r2SCAN on a learned potential's paths predicts that magnesium vacancy (Va_Mg) diffusion in Cu2MgO3 in No. 59 (ion charge: 2, path: the easiest) has an E_mig of 1.40 eV.
r2SCAN with HSE06 band edges predicts that a titanium-on-copper antisite defect (TiCu) in Cu2TiSe3 in No. 12 (4i position, fractional coordinates 0.04, 0, 0.16) (remark: further charges may be stable) has an unpaired-spin count for q = +3 of 0.00, an unpaired-spin count for q = +2 of 1, an unpaired-spin count for q = +1 of 2 and an unpaired-spin count for q = 0 of 3.
HSE06 predicts that Pm on K's site in K2Te in Fm-3m (remark: further charges may be stable; 4f levels left out) has a double donor level (2+/+) above Ev of 2.26 eV and a double donor level (2+/+) below Ec of 0.74 eV.
r2SCAN with HSE06 band edges predicts that a magnesium-for-indium substitution (MgIn) in ordered In0.5Al0.5N in No. 122 (remark: further charges may be stable) has a luminescence band width at 300 K for capture of an electron by the defect with charge 0 of 0.48 eV.